At the MACE-MPA-0 (machine-learned potential) level, monoclinic titanium molybdenum hydride (TiMoH) (Cm, no. 8) shows a volume of 12 Å³/atom.